With DFT (PBEsol), we obtain for RbLaSe₂ (R3̄m) an electron band mass of 0.60 m_e.